Simulation summary

Task: estimate the vdW-DF3-opt1 result for LiAlCu6 in P4/mmm (remark: doubtful: it includes the strain energy of another functional's geometry).
Answer: alloy formation enthalpy from the Pm-3m parent compounds LiCu3 and AlCu3 -13.61 meV atom⁻¹